With HSE06 on r²SCAN geometries, we obtain for an O atom (bonded to 2 Ga and 1 Zn; 2.72 Å from the defect) at an O vacancy holding two H (charge 0; as two H on metals; the missing O was bonded to 1 In and 2 Ga; nearest metals Ga at 1.8 Å, In at 2.1 Å, Ga at 2.5 Å, Zn at 3.3 Å and Ga at 3.4 Å) in amorphous multicomponent oxide with In, Ga and Zn cations in a mole ratio of 2:3:1 (remark: such values missed their lab check; a learned potential made the glass) a ¹⁷O NMR quadrupolar coupling parameter C_Q of 5.79 MHz.

With LAK on r²SCAN geometries, we obtain for an O atom (bonded to 2 In and 2 Zn at 1.91 to 2.18 Å) in low-density a-InGaZnO4 model with ρ = 4.75 g·cm⁻³ (defect-free, quenched sample 7) (remark: such values missed their lab check; a learned potential made the glass) a ¹⁷O NMR quadrupolar coupling parameter C_Q of -3.47 MHz.

With DFT-r2SCAN, we obtain for an O atom (bonded to 2 In and 2 Ga; to 1 In and 2 Ga without the defect; 3.87 Å from the defect) at interstitial H (charge +1; as a hydroxyl; nearest metals Zn at 2.4 Å, In at 2.6 Å, In at 2.7 Å, Zn at 2.8 Å and Ga at 2.9 Å) in amorphous multicomponent oxide with In, Ga and Zn cations in a mole ratio of 2:2:1 (remark: such values missed their lab check; a learned potential made the glass) a ¹⁷O NMR quadrupolar coupling parameter C_Q of -4.43 MHz and an asymmetry η_Q of the quadrupole coupling tensor of 0.49.

Calculations on an O atom (bonded to 2 In and 2 Zn; to 2 In and 3 Zn without the defect; 2.84 Å from the defect) at interstitial H (charge -1; as a hydroxyl; nearest metals Zn at 2.3 Å, Zn at 2.4 Å, In at 2.7 Å, Zn at 2.7 Å and Zn at 2.8 Å) in amorphous oxide of In and Zn in the atomic ratio 1:3 with HSE06 on r²SCAN geometries (remark: such values missed their lab check; a learned potential made the glass; it may ionize in a larger cell; metals trap two of the electrons, and in HSE06 such forms are almost never as stable as charge +1) yield a ¹⁷O NMR quadrupolar coupling parameter C_Q of -1.43 MHz.

Calculations on an O atom (bonded to 1 In and 3 Zn; 3.16 Å from the defect) at an O vacancy holding two H (charge +2; as one H on metal and a hydroxyl; the missing O was bonded to 1 Ga and 2 Zn; nearest metals Ga at 1.8 Å, Zn at 1.9 Å, Zn at 2.9 Å, Ga at 3.3 Å and Zn at 3.4 Å) in amorphous multicomponent oxide with In, Ga and Zn cations in a mole ratio of 1:1:4 with DFT-r2SCAN (remark: such values missed their lab check; a learned potential made the glass) yield a ¹⁷O NMR quadrupolar coupling parameter C_Q of -2.92 MHz and an asymmetry η_Q of the quadrupole coupling tensor of 0.75.

Calculations on an O atom (bonded to 2 Ga and 1 Zn; 3.23 Å from the defect) at an O vacancy (charge 0; the missing O was bonded to 1 In, 1 Ga and 2 Zn; nearest metals Ga at 1.5 Å, Zn at 1.5 Å, Zn at 2.3 Å, In at 2.7 Å and Ga at 3.4 Å) in amorphous In-Ga-Zn oxide (In:Ga:Zn = 1:3:2) with HSE06 on r²SCAN geometries (remark: such values missed their lab check; a learned potential made the glass) yield a ¹⁷O NMR quadrupolar coupling parameter C_Q of 4.57 MHz.

Calculations on an O atom (bonded to 2 Ga and 1 Zn; 2.97 Å from the defect) at interstitial H (charge -1; as H on metal; nearest metals Zn at 1.6 Å, In at 2.2 Å, Ga at 2.2 Å, Ga at 3.3 Å and Zn at 3.6 Å) in amorphous multicomponent oxide with In, Ga and Zn cations in a mole ratio of 1:2:1 with LAK on r²SCAN geometries (remark: such values missed their lab check; a learned potential made the glass; usually not the lowest form at this charge; includes a lasting rearrangement of the glass) yield a ¹⁷O NMR quadrupolar coupling parameter C_Q of 3.04 MHz.

Calculations on an O atom (bonded to 2 In and 1 Ga; 3.21 Å from the defect) at an O vacancy holding one H (charge -1; as H on metal; the missing O was bonded to 2 In and 2 Zn; nearest metals In at 1.7 Å, Zn at 1.9 Å, Zn at 2.0 Å, Zn at 2.6 Å and Zn at 3.3 Å) in amorphous multicomponent oxide with In, Ga and Zn cations in a mole ratio of 1:1:2 with DFT-r2SCAN (remark: such values missed their lab check; a learned potential made the glass; it may ionize in a larger cell; metals trap two of the electrons, and in HSE06 such forms are almost never as stable as charge +1; includes a lasting rearrangement of the glass) yield a ¹⁷O NMR quadrupolar coupling parameter C_Q of 3.18 MHz and an asymmetry η_Q of the quadrupole coupling tensor of 0.81.

With LAK on r²SCAN geometries, we obtain for an O atom (bonded to 3 In at 2.06 to 2.13 Å) in non-crystalline In2O3 (defect-free, quenched sample 4) (remark: such values missed their lab check; a learned potential made the glass) a ¹⁷O NMR quadrupolar coupling parameter C_Q of 4.84 MHz.

Calculations on an O atom (bonded to 2 Ga and 1 Zn at 1.87 to 1.99 Å) in amorphous oxide of Ga and Zn in the atomic ratio 1:1 (defect-free, quenched sample 1) with r²SCAN with semicore states (remark: such values missed their lab check; a learned potential made the glass) yield a ¹⁷O NMR quadrupolar coupling parameter C_Q of -4.96 MHz.

With HSE06 on r²SCAN geometries, we obtain for an O atom (bonded to 2 In, 1 Ga and 1 Zn; 3.15 Å from the defect) at an O vacancy holding one H (charge +1; as H on metal; the missing O was bonded to 3 In; nearest metals In at 2.1 Å, In at 2.2 Å, In at 2.4 Å, In at 3.1 Å and In at 3.2 Å) in amorphous multicomponent oxide with In, Ga and Zn cations in a mole ratio of 4:2:3 (remark: such values missed their lab check; a learned potential made the glass; the sign means little, as η is near 1) a ¹⁷O NMR quadrupolar coupling parameter C_Q of -2.68 MHz.

Calculations on an O atom (bonded to 1 In and 3 Zn at 1.99 to 2.13 Å) in amorphous oxide of In and Zn in the atomic ratio 1:1 (defect-free, quenched sample 3) with r²SCAN with semicore states (remark: such values missed their lab check; a learned potential made the glass) yield a ¹⁷O NMR quadrupolar coupling parameter C_Q of -2.82 MHz.

With r²SCAN with semicore states, we obtain for an O atom (bonded to 3 In and 1 Zn at 1.98 to 2.48 Å) in amorphous multicomponent oxide with In, Ga and Zn cations in a mole ratio of 2:1:1 (defect-free, quenched sample 3) (remark: such values missed their lab check; a learned potential made the glass; the sign means little, as η is near 1) a ¹⁷O NMR quadrupolar coupling parameter C_Q of 0.97 MHz.

With DFT-r2SCAN, we obtain for an O atom (bonded to 3 Ga and 1 Zn; 3.21 Å from the defect) at an O vacancy holding two H (charge +2; as one H on metal and a hydroxyl; the missing O was bonded to 1 In and 2 Ga; nearest metals Ga at 1.6 Å, Ga at 2.0 Å, In at 2.6 Å, Ga at 3.2 Å and Ga at 3.3 Å) in amorphous multicomponent oxide with In, Ga and Zn cations in a mole ratio of 1:4:1 (remark: such values missed their lab check; a learned potential made the glass) a ¹⁷O NMR quadrupolar coupling parameter C_Q of 0.68 MHz and an asymmetry η_Q of the quadrupole coupling tensor of 0.67.

With HSE06 on r²SCAN geometries, we obtain for an O atom (bonded to 2 In and 2 Zn; 3.09 Å from the defect) at interstitial H (charge +1; as a hydroxyl; nearest metals In at 2.6 Å, In at 2.6 Å, Zn at 2.7 Å, Zn at 2.8 Å and Zn at 3.0 Å) in amorphous In-Zn oxide (In:Zn = 2:1) (remark: such values missed their lab check; a learned potential made the glass; includes a lasting rearrangement of the glass) a ¹⁷O NMR quadrupolar coupling parameter C_Q of 2.82 MHz.

With HSE06 on r²SCAN geometries, we obtain for an O atom (bonded to 1 In and 2 Ga at 1.82 to 2.04 Å) in amorphous In-Ga oxide (In:Ga = 1:2) (defect-free, quenched sample 2) (remark: such values missed their lab check; a learned potential made the glass) a ¹⁷O NMR quadrupolar coupling parameter C_Q of 5.66 MHz.